a-W$_{39}$Si$_{23}$N$_{38}$, nspin = 1, connectivity from covalent radii with 0.45 Å tolerance on their sum
functional: r2SCAN
remark: a learned potential made the glass
mean number of Si neighbours of W: 2.53
mean number of W neighbours of W: 7.44

amorphous Ta40W35Si25, without spin, neighbours within 0.45 Å of the summed covalent radii
functional: r2SCAN
remark: a learned potential made the glass
mean number of Si neighbours of W: 2.53
mean number of Ta neighbours of W: 6.26
mean number of W neighbours of W: 4.27